First-principles data

compound	space group	case	method	direction-averaged lattice contribution to the thermal conductivity at 400 K from Boltzmann transport theory at the r2SCAN level [W/(m·K)]	worst-direction phonon thermal conductivity k_ph at 400 K (Boltzmann transport, r2SCAN) [W/(m·K)]	r2SCAN Boltzmann-transport lattice thermal conductivity anisotropy (highest/lowest direction) at 400 K	r2SCAN BTE mode-averaged phonon linewidth normalized by frequency at 400 K [%]	off-diagonal share of the lattice thermal conductivity at 400 K from r2SCAN Boltzmann transport [%]
CsRbPd2Te4	C2221	temperature: 400	Boltzmann equation in r²SCAN+rVV10	0.24	0.18	1.59	7.3	50